DFT results

At the r²SCAN level, TiV3O8 [Immm] shows a volume of 10.0 A^3/atom.
According to PET-OMat-S (machine-learned potential), MgCd2SSe2 [Immm] has a volume of 21.9 A^3/atom.
According to r²SCAN, YSc2Hf3C3N3 [Cm] has a volume of 12.6 A^3/atom.
At the PET-OMat-S (machine-learned potential) level, Ru6Co6CuNi3 [Fmm2] shows a volume of 12.1 A^3/atom.
According to PET-MAD-S 1.6 (machine-learned potential), Pd4CuSn [C2/m] has a volume of 15.3 A^3/atom.
According to r²SCAN, intermetallic Li2Cd2Ti [No. 83] (remark: doubtful) has a volume of 18.2 A^3/atom.
According to HSE06, the mercury zinc sulfide HgZn2S3 [No. 160] has a volume of 21.9 A^3/atom.
According to SCAN+rVV10, the potassium rubidium cadmium phosphide KRb3CdP2 [No. 160] has a volume of 38.5 A^3/atom.